Calculated properties

CaSnI4 (C2/m), at 300 K by r2SCAN+rVV10 → upper cut-off frequency enclosing 50% of the integrated spectral thermal conductivity κ(ω) for 100 nm grains 34 cm⁻¹, upper cut-off frequency enclosing 90% of the integrated spectral thermal conductivity κ(ω) for 100 nm grains 92 cm⁻¹
beta-OsP4 (P-1, #2), T = 300 K by DFT (r2SCAN) → upper cut-off frequency enclosing 50% of the integrated spectral thermal conductivity κ(ω) for 100 nm grains 101 cm⁻¹, upper cut-off frequency enclosing 90% of the integrated spectral thermal conductivity κ(ω) for 100 nm grains 233 cm⁻¹
Sr6N2Te3 (I4/mmm), at 300 K by r2SCAN+rVV10 → upper cut-off frequency enclosing 50% of the integrated spectral thermal conductivity κ(ω) for 100 nm grains 67 cm⁻¹, upper cut-off frequency enclosing 90% of the integrated spectral thermal conductivity κ(ω) for 100 nm grains 323 cm⁻¹
maricite NaFePO4, T = 300 K by r2SCAN+U → upper cut-off frequency enclosing 50% of the integrated spectral thermal conductivity κ(ω) for 100 nm grains 88 cm⁻¹, upper cut-off frequency enclosing 90% of the integrated spectral thermal conductivity κ(ω) for 100 nm grains 260 cm⁻¹
GeRuS (Pmn21, #31), T = 600 K by DFT (r2SCAN) → upper cut-off frequency enclosing 50% of the integrated spectral thermal conductivity κ(ω) for 100 nm grains 90 cm⁻¹, upper cut-off frequency enclosing 90% of the integrated spectral thermal conductivity κ(ω) for 100 nm grains 134 cm⁻¹
γ-P3N5, T = 300 K by DFT (r2SCAN) → upper cut-off frequency enclosing 50% of the integrated spectral thermal conductivity κ(ω) for 100 nm grains 259 cm⁻¹, upper cut-off frequency enclosing 90% of the integrated spectral thermal conductivity κ(ω) for 100 nm grains 477 cm⁻¹
BaAl4O7 (C2/c, #15), T = 600 K by DFT (r2SCAN) → upper cut-off frequency enclosing 50% of the integrated spectral thermal conductivity κ(ω) for 100 nm grains 135 cm⁻¹, upper cut-off frequency enclosing 90% of the integrated spectral thermal conductivity κ(ω) for 100 nm grains 518 cm⁻¹
Ba2B2O5 (P-1, #2), T = 300 K by DFT (r2SCAN) → upper cut-off frequency enclosing 50% of the integrated spectral thermal conductivity κ(ω) for 100 nm grains 42 cm⁻¹, upper cut-off frequency enclosing 90% of the integrated spectral thermal conductivity κ(ω) for 100 nm grains 149 cm⁻¹
IrAsS4 (C2/m), at 600 K by r2SCAN+rVV10 → upper cut-off frequency enclosing 50% of the integrated spectral thermal conductivity κ(ω) for 100 nm grains 86 cm⁻¹, upper cut-off frequency enclosing 90% of the integrated spectral thermal conductivity κ(ω) for 100 nm grains 186 cm⁻¹
K3BiSe3 (P213), at 300 K by r2SCAN+rVV10 → upper cut-off frequency enclosing 50% of the integrated spectral thermal conductivity κ(ω) for 100 nm grains 23 cm⁻¹, upper cut-off frequency enclosing 90% of the integrated spectral thermal conductivity κ(ω) for 100 nm grains 68 cm⁻¹
Sr2FeF7 (P21/c, #14), T = 300 K by r2SCAN+U → upper cut-off frequency enclosing 50% of the integrated spectral thermal conductivity κ(ω) for 100 nm grains 53 cm⁻¹, upper cut-off frequency enclosing 90% of the integrated spectral thermal conductivity κ(ω) for 100 nm grains 149 cm⁻¹
Ba2AgF8 (Immm), at 300 K by DFT (r2SCAN) → upper cut-off frequency enclosing 50% of the integrated spectral thermal conductivity κ(ω) for 100 nm grains 56 cm⁻¹, upper cut-off frequency enclosing 90% of the integrated spectral thermal conductivity κ(ω) for 100 nm grains 209 cm⁻¹